Calculated properties

reaction iPr-dad* → CH3CH(CH3)NCHCHNC(CH3)CH3* + H* on Ni/Si-terminated NiSi(111), iPr-dad: 1,4-diisopropyl-1,4-diazabutadiene
functional: optB88-vdW//rev-vdW-DF2
remark: not checked against measurements; the surface itself rearranges
ΔE of reaction with adsorbates at infinite separation: 0.22 eV